DFT results

rhombohedral Zn2MgO3 in R3 (at 10 GPa) was studied in SevenNet-0 (machine-learned potential), where its cell volume per atom equals 11.5 Å³/atom.